Calculated properties

| Compound | Symmetry | Case | Theory | Remark | Result |
|---|---|---|---|---|---|
| single Ir impurity atom in fluorosilicate glass (FSG) (SiOF) with 7% F | - | charge state 0, averaged over the lowest-energy site in each cell | DD-PBE0 on r2SCAN geometries | not checked against measurements; the glass is a bond-switching model | solution energy (atomic Ir reference) -0.97 eV |
| Ti₂AlC | #194 | O interstitial, energetically preferred site, O with 3 Al and 2 Ti neighbors, referenced to O₂ gas | r²SCAN | not checked against measurements | solution energy without ZPE correction -4.04 eV; solution energy E_sol including zero-point energy -4.02 eV |
| borosilicate glass with a 4:15 molar ratio of boron to silicon (model composition Si₃₀B₈O₇₂) | - | one H2 molecule, most stable site in a single supercell, center 3.07 Å from the nearest unperturbed host atom, shortest guest–host distance d(H–O) = 2.75 Å | r2SCAN+rVV10 | not checked against measurements; the glass is a bond-switching model | ΔE_sol (free gas → dissolved state, negative if exothermic) -0.12 eV; zero-point energy (ZPE) contribution to the energy of solution 0.05 eV |
| interstitial Co solute atom in hydrogen-containing amorphous silicon nitride (SiN:H, 20% H) | - | q = -1, midgap Fermi level, mean over the most stable site in each supercell | r²SCAN | not checked against measurements; the glass is a bond-switching model | formation energy with μ_Co = E(bulk Co) 1.67 eV; solution energy (atomic Co reference) -2.96 eV |